Computed values

Calculations on a neutral Sc vacancy (site 1 of 3) in Sc5NO5 (C2/m) (33-atom cell) with vdW-DF3-opt1 yield a mean density of states in a window of roughly ±0.4 eV centred on EF of 0.205 states/eV per atom. With PBEsol+DMFT, we obtain for ZnPt2Rh(1 0 0) surface (No. 139) (t_film = 3.8 Å) a long-time d-shell moment in the paramagnet (maximum over sites) of 0.249 Bohr magnetons, a largest unscreened (instantaneous) d-shell local moment of 1.258 Bohr magnetons and a quasiparticle mass renormalization of 1.162. With hybrid DFT (HSE06), we obtain for the (100) surface of Ti2W2CN (I-4m2) (4.2 Å film) a mean density of states in a window of roughly ±0.2 eV centred on EF of 0.439 states/eV per atom. With DFT (r2SCAN), we obtain for Ni2LaGeN (No. 63) a mean density of states in a window of roughly ±0.2 eV centred on EF of 0.532 states/eV per atom. Calculations on a selenium atom occupying an oxygen lattice site in AsOF (No. 4) (12.5% Se doping) with DD-RSH-CAM+SOC yield a theoretical maximum gap around the Fermi energy of 5.856 eV and a theoretical ε(lowest unoccupied) − ε(highest occupied) of 5.856 eV. With TM, we obtain for ordered TiAgCuAl0.75Ga0.25 (No. 215) (remark: doubtful: it includes the strain energy of another functional's geometry) an enthalpy of mixing ΔH_mix from the F-43m end members TiAgCuAl and TiAgCuGa of 0.061 meV per atom. With hybrid DFT (HSE06), we obtain for a neutral indium-on-gallium antisite (site 1 of 2) in ordered In0.5Ga0.5Sb (No. 160) (32-site supercell) a mean density of states in a window of roughly ±0.4 eV centred on EF of 0.028 states/eV per atom. With PET-OMat-S (machine-learned potential), we obtain for Ni3Pt5Fe2 (No. 123) (remark: without LO-TO splitting) a highest-frequency Γ mode without LO–TO splitting of 246 cm-1. Calculations on the (110) surface of NbCu2Zn3 (P4/mmm) (6.0 Å film) with DFT (r2SCAN) yield an average nearest-neighbor distance of 2.531 angstrom, a height difference between the highest and lowest nuclei in the film of 4.398 angstrom and a shortest interatomic distance of 2.470 angstrom. Calculations on Zr substituting for Sc (site 2 of 2) in MgSc4Ag5 (P4/mmm) (1 in 16) with PET-OMat-S (machine-learned potential) yield an energy of substitution of 0.7 eV. Calculations on a tin atom occupying an arsenic lattice site in NaRb2As (No. 194) (substituted fraction x = 1/8) with hybrid DFT (HSE06) yield a net spin magnetisation per cell of 1.003 Bohr magnetons. Calculations on a zinc atom occupying an aluminum lattice site (4-fold site) in Al3CuPt4Sr2 (No. 115) (substituted fraction x = 1/12) with hybrid DFT (HSE06) yield a mean density of states in a window of roughly ±0.4 eV centred on EF of 0.363 states/eV per atom. Calculations on a chlorine atom occupying a tellurium lattice site in Pd7MgAs2Te2 (No. 139) (substituted fraction x = 1/4) with N12 (remark: doubtful: it includes the strain energy of another functional's geometry) yield an energy of substitution of 0.6 eV. Calculations on a neutral aluminum monovacancy (site 1 of 6) in Al6Cu3Ni2Pt (No. 99) (48-site supercell) with DFT (r2SCAN) yield a mean outward relaxation of the nearest neighbours around the defect of -0.064 angstrom and a maximum atomic displacement in the host lattice of 0.220 angstrom. With N12, we obtain for Ga substituting for Zn (site 2 of 3) in Sr2Au3Zn4Al (C222) (1 in 12) a mean density of states in a window of roughly ±0.4 eV centred on EF of 0.437 states/eV per atom. Calculations on a chlorine atom occupying a selenium lattice site (site 2 of 2) in a sheet of ordered MoS1.25Se0.5Te0.25 (substituted fraction x = 1/8) with r2SCAN+rVV10 (remark: doubtful) yield a conduction band minimum below the vacuum level of 3.9 eV. Calculations on Pt4B(0001) surface (No. 166) (t_film = 15.8 Å) with DFT (r2SCAN) yield a surface energy γ of 1.4 J/m^2. Calculations on a neutral copper monovacancy in Cu3Ir4O12 (No. 204) (38 atoms per supercell, pure elements as reference) with PET-OMAD-S (machine-learned potential) yield a ΔEf of 1.3 eV. Calculations on Ag3Cu2Pt (No. 8) with EAM (force field) (remark: doubtful: it relaxed to a cell whose proportions differ from the given one's by over 8%) yield a polycrystalline shear modulus in the Voigt-Reuss-Hill approximation of 38.65 GPa, a Hill-averaged Young's modulus of 105.9 GPa, a highest Γ-point phonon frequency of the simulation cell of 212.1 cm-1, an enthalpy of mixing ΔH_mix from the C2/m end members PtCu5 and PtAg5 of 66.47 meV per atom, a Voigt-Reuss-Hill Poisson ratio ν_VRH of 0.370 and a polycrystalline longitudinal elastic wave velocity vl of 3.945 km s⁻¹. Calculations on a neutral nitrogen monovacancy (site 3 of 4) in W3V3N4 (No. 99) (40-site supercell) with HISS yield a mean density of states in a window of roughly ±0.4 eV centred on EF of 0.362 states/eV per atom. Calculations on Na3HClF (No. 12) with DFT (PBEsol) yield a B0 of 26 GPa. Calculations on a manganese atom occupying a magnesium lattice site in zincblende MgSe (substituted fraction x = 1/27) with AM05 yield a net spin magnetisation per cell of 5 Bohr magnetons and a maximum local spin moment of 4.452 Bohr magnetons. Calculations on Co2HfSc (No. 123) with HISS yield a theoretical bandgap energy of 0.0 eV. With DFT (r2SCAN), we obtain for AlZnV3TiC2 (No. 8) a volume per atom of 12 Å3/atom. Calculations on a neutral zinc monovacancy (site 2 of 2) in MoZnO4 (No. 12) (24 atoms per supercell, pure elements as reference) with r2SCAN+SOC yield a ΔEf of 5.6 eV. With HSEsol, we obtain for the (010) surface of SrRhBi (P21/m) (4.5 Å film) a WF of 3.3 eV. Calculations on the (11-20) surface of CdZn2STe2 (P3m1) (6.4 Å film) with r2SCAN+SOC (remark: doubtful: it includes the strain energy of another functional's geometry) yield a surface energy γ of 0.4 J/m^2. Calculations on Pd8Sn3Pb (Pm) with DFT (PBEsol) yield a volume per atom of 17 Å3/atom. With PBEsol+DMFT, we obtain for LiNiSO4F (P-1) a long-time d-shell moment in the paramagnet (maximum over sites) of 1.899 Bohr magnetons and a largest unscreened (instantaneous) d-shell local moment of 1.926 Bohr magnetons. Calculations on a magnesium atom occupying a copper lattice site in infinite-layer CuCaO2 (12.5% Mg doping) with DFT (r2SCAN) yield an a of 3.848 angstrom, a unit-cell edge length c of 3.161 angstrom, an average distance from the impurity site to the 4 nearest atoms of 1.967 angstrom and a lattice volume change on a per-atom basis of 0.705 %. Calculations on PtMo2Ti3(0 1 0) surface (No. 65) (t_film = 6.6 Å) with MS-PBEl yield a WF of 4.2 eV. Calculations on Cd3ZnS2Te2 (P3m1) with DFT (r2SCAN) yield a volume per atom of 28 Å3/atom.